First-principles data

According to r²SCAN+SOC, the (11-20) surface of Zr2TaMoC4 in R3m (6.4 Å film) has a calculated band-gap energy of 0.00 eV.
Experimentally, HfO2 (phase not stated) has a band gap of 5.68 eV. According to DFT-LDA, cotunnite HfO2 in Pnma has a calculated band-gap energy of 3.34 eV.
According to r²SCAN, the (11-20) facet of rhombohedral C1 N1 Ta1 Ti1 in R3m (9.2 Å thick) has a calculated band-gap energy of 0.00 eV.
At the HSE level, the (100) facet of orthorhombic S1 Se1 Te1 Zn3 in Imm2 (8.1 Å thick) shows a calculated band-gap energy of 2.45 eV.
At the DFT-LDA level, a slab model of the (100) surface of Ag5 Pt2 (thickness ≈ 9 Å, indexed as {310} in the underlying cubic cell, Au substituted for the outermost Ag) shows a calculated band-gap energy of 0.00 eV.
At the DFT-LDA level, the (100) surface of YCuBC in P4/nmm (8.9 Å film) shows a calculated band-gap energy of 0.00 eV.
At the HSE level, the (11-20) facet of rhombohedral Be1 S5 Zn4 in R3m (3.7 Å thick) shows a calculated band-gap energy of 4.26 eV.
At the r²SCAN level, an atomically thin sheet of Sn1 Te4 Zr1 shows a calculated band-gap energy of 0.00 eV.
According to rev-vdW-DF2, an atomically thin sheet of trigonal Pd1 Pt2 Se6 in P-31m (2-layer) has a calculated band-gap energy of 0.00 eV.
When bulk Au1 Ga1 (B31, Pnma) is measured, the band gap is 0 eV (a metal, no gap). According to GGA-PBEsol, the (110) facet of orthorhombic Au1 Ga1 in Pnma (4.7 Å thick) has a calculated band-gap energy of 0.00 eV.
At the GGA-PBEsol level, the (11-20) facet of hexagonal Cu2 Pd1 Sn2 in P-6m2 (8.8 Å thick) shows a calculated band-gap energy of 0.00 eV.
According to HSE, tetragonal In1 La5 Se4 in I4/m has a calculated band-gap energy of 0.00 eV.